First-principles data

crystal, case, theory, remark, result
gas-phase reaction GaH2(nPr) → GaH2 + nPr, -, ωB97M-V//PBE0-D3(BJ), not checked against measurements, "bond dissociation enthalpy, ΔH_298 298.7 kJ/mol; free energy change ΔG for the reaction at 298 K, 1 bar 249 kJ/mol; free energy change ΔG for the reaction at 500 K, 1 bar 215 kJ/mol; free energy change ΔG for the reaction at 700 K, 1 bar 181 kJ/mol"
gas-phase reaction GeCl3I → GeCl3 + I, -, ωB97M-V//PBE0-D3(BJ), -, "bond dissociation enthalpy, ΔH_298 230.7 kJ/mol; free energy change ΔG for the reaction at 298 K, 1 bar 190 kJ/mol; free energy change ΔG for the reaction at 500 K, 1 bar 161 kJ/mol; free energy change ΔG for the reaction at 700 K, 1 bar 132 kJ/mol"
gas-phase reaction InMe2(NEtMe) → InMe(NEtMe) + Me, -, PBE0-D3(BJ), not checked against measurements, "bond dissociation enthalpy, ΔH_298 256.5 kJ/mol; molar reaction entropy Δ_rS_m at 298 K and 1 bar 144 J/(mol K)"
gas-phase reaction SiH3Me → SiH2Me + H, -, r2SCAN-D4//PBE0-D3(BJ), -, "bond dissociation enthalpy, ΔH_298 369.2 kJ/mol"
gas-phase reaction Zn(acac)2(NH3) → Zn(acac)2 + NH3, acac: acetylacetonato, ωB97M(2)//PBE0-D3(BJ), not checked against measurements, "bond dissociation enthalpy, ΔH_298 32.5 kJ/mol"
gas-phase reaction VI → V + I, -, CCSD(T)//PBE0-D3(BJ), a ground state's spin is unsure; a large T1 diagnostic, "bond dissociation enthalpy, ΔH_298 271.3 kJ/mol"
gas-phase reaction Ir(C5Me5)(chd) → Ir(chd) + C5Me5, "chd: 1,3-cyclohexadiene", PBE0-D3(BJ), not checked against measurements, "bond dissociation enthalpy, ΔH_298 514.6 kJ/mol; molar reaction entropy Δ_rS_m at 298 K and 1 bar 241 J/(mol K)"
gas-phase reaction In(NMe2)2(OiPr) → In(NMe2)(OiPr) + NMe2, -, CCSD(T)//PBE0-D3(BJ), not checked against measurements, "bond dissociation enthalpy, ΔH_298 231.8 kJ/mol"
gas-phase reaction ReO3(OEt) → ReO3 + OEt, -, CCSD(T)//PBE0-D3(BJ), not checked against measurements, "bond dissociation enthalpy, ΔH_298 407.0 kJ/mol"
the gas-phase reaction Mo(CO)5(OH2) → Mo(CO)4(OH2) + CO, -, PBE0-D3(BJ), this method missed its lab check, "bond dissociation enthalpy, ΔH_298 148.6 kJ/mol; molar reaction entropy Δ_rS_m at 298 K and 1 bar 140 J/(mol K)"
gas-phase reaction Y(iPr-amd)3 → Y(iPr-amd)2 + iPr-amd, "iPr-amd: N,N'-diisopropylacetamidinato", ωB97M(2)//PBE0-D3(BJ), not checked against measurements; the functionals disagree widely, "bond dissociation enthalpy, ΔH_298 506.0 kJ/mol"
gas-phase reaction HfBr3 → HfBr2 + Br, -, ωB97M-V//PBE0-D3(BJ), not checked against measurements; spin-contaminated, "bond dissociation enthalpy, ΔH_298 412.7 kJ/mol; free energy change ΔG for the reaction at 298 K, 1 bar 376 kJ/mol; free energy change ΔG for the reaction at 500 K, 1 bar 351 kJ/mol; free energy change ΔG for the reaction at 700 K, 1 bar 325 kJ/mol"
gas-phase reaction TiF4(py) → TiF4 + pyridine, py: pyridine, CCSD(T)//PBE0-D3(BJ), not checked against measurements, "bond dissociation enthalpy, ΔH_298 89.9 kJ/mol"
the gas-phase reaction AlI3 → AlI2 + I, -, CCSD(T)//PBE0-D3(BJ), not checked against measurements, "bond dissociation enthalpy, ΔH_298 323.6 kJ/mol"
gas-phase reaction BH2(NMe2) → BH(NMe2) + H, -, ωB97M-V//PBE0-D3(BJ), not checked against measurements, "bond dissociation enthalpy, ΔH_298 450.3 kJ/mol; free energy change ΔG for the reaction at 298 K, 1 bar 413 kJ/mol; free energy change ΔG for the reaction at 500 K, 1 bar 387 kJ/mol; free energy change ΔG for the reaction at 700 K, 1 bar 360 kJ/mol"
gas-phase reaction AlMe2(acac) → AlMe2 + acac, acac: acetylacetonato, PBE0-D3(BJ), not checked against measurements, "bond dissociation enthalpy, ΔH_298 557.8 kJ/mol; molar reaction entropy Δ_rS_m at 298 K and 1 bar 213 J/(mol K)"